Calculated properties

crystal & case & functional & remark & result \\
\hline
bilayer MoSSe with the S–S interface (Se–Mo–S/S–Mo–Se) and AbA BcB stacking & under a vertical pressure of 2 GPa, sites lettered from the bottom, anions in capitals & HSE06 on r2SCAN+rVV10 geometries & not checked against measurements & energy spacing between the highest and second-highest valence bands at K 96 meV; average electrostatic potential at the top-layer atoms relative to the bottom-layer atoms -89.0 mV \\
β-gallium oxide & vacancy-Zr pair (V_O–Zr_Ga), on the Ga site with 6 O neighbours at a mean 2.00 Å and the O site with 3 Ga neighbours at a mean 1.87 Å, net spin 0 μB at charge +1 and 1 μB at charge 0 & DD-r2SCAN & the pair isn't bound at some charges; the host also self-traps holes; such values missed their lab check & classical (Franck-Condon) emission energy for radiative hole capture at charge 0 3.50 eV \\
TiO2-terminated tetragonal SrTiO3(001), initially clean, with 2.5 HF nm⁻² adsorbed & reaction HF(g) → HF(surface, split or whole), 1.21 nm² cell & r2SCAN+rVV10 & not checked against measurements; a rebuilt layer, which a real surface needn't reach & integral reaction energy at this coverage, averaged from zero coverage -2.03 eV; avg. reaction energy, initial coverage 0.8 nm⁻², final coverage as stated -1.99 eV \\
vapor-phase ligand metathesis of Zr(CH3)3Cl with Al(CH3)3 giving Zr(CH3)4 and Al(CH3)2Cl & - & PW6B95-D3(BJ)//ωB97X-D3(BJ) & not checked against measurements & 298 K reaction enthalpy 43.0 kJ mol⁻¹ \\
Co/Pt(111) (single adatom, 1.5% biaxial tensile strain) & - & DFT-PBEsol & - & nearest-neighbor Pt distance at the saddle point of the minimum-barrier hop 2.31 angstrom; height above the topmost atom of the clean surface at the saddle point of the lowest-barrier hop 1.63 angstrom; Bader charge in the transition state (TS) of the easiest hop 0.51 e; absolute value of the Hirshfeld-projected spin moment on the adatom, easiest-hop TS 2.25 Bohr magnetons \\
hydroxylated w-ZnO(0001) with a bridging OH coverage of 5.6 nm⁻² & O atom (bonded to H and C, and to Zn of the surface; accepting an H bond from O, donating an H bond to O) of intact adsorbed acetylacetone (enol), coverage 0.92 per nm² & r2SCAN ΔSCF on r2SCAN+rVV10 geometries & the slab has an unscreened polarization field; the slab's own field lowers the top's lines by roughly 0.2 eV against the substrate's; at best metastable, as a reacted form is lower; a bond of the surface opens & O 1s binding energy (referenced to the vacuum level of the adsorbate-free surface, calibrated to one measured line) 535.53 eV; ΔEB(O 1s) relative to the substrate line 2.26 eV; initial-state contribution to the O 1s core-level shift relative to the substrate peak 1.16 eV \\
perovskite-phase BaTiO3 with 1 magnesium and 2 niobium co-substituted for titanium in every 8 formula units & lowest arrangement found, stress-free, space group Cm, pseudocubic axes a ≤ b ≤ c & DFT (LDA) & not checked against measurements & unit cell parameter a 3.980 angstrom; cell length b 3.980 angstrom; cell parameter along the c axis 3.985 angstrom; volume per f.u. 63.13 Å^3; avg. ∠M–X–M (X = anion linking MX₆ octahedra) 175.6 °; greatest deviation of any interaxial angle from 90° 0.1 ° \\
isolated Sn adatom on a 1T-SnS2 monolayer & - & DFT-PBEsol & the same calculation in r2SCAN+rVV10 missed its lab check on barriers & lowest hopping diffusion barrier 0.347 eV \\